DFT results

Within r2SCAN+rVV10, PaErRa2O6 (space group C2/m, #12) (remark: 4f moments left out) is found to have a net magnetic moment of 0.00 μB per atom. WTa8 (space group I4/mmm, #139) was studied in DFT (r2SCAN), where its volume equals 17.8 Å³ per atom. Within r2SCAN+rVV10, GaIn2O4 (space group Fd-3m, #227) is found to have a formation energy of -1.70 eV per atom. Within DFT (r2SCAN), ordered Cd0.5Zn0.5I2 (space group P-43n, #218) (temperature: 300) is found to have a lattice thermal conductivity along c at 300 K by the Boltzmann equation in r2SCAN of 0.20 W/(m K). Within r2SCAN+U, VBiO3 (space group P2_1/c, #14) (remark: without LO-TO splitting) is found to have a highest zone-center phonon frequency of 630 cm⁻¹. Within DFT (r2SCAN), AlBe2Si3O5N3 (space group Pm, #6) is found to have a net magnetic moment of 0.00 μB per atom. Within DFT (r2SCAN), W6VO12 (space group R-3, #148) is found to have a bulk modulus of 127 GPa. AlNaTe2 (space group P-1, #2) was studied in hybrid DFT (HSE06), where its computed band gap equals 2.68 eV.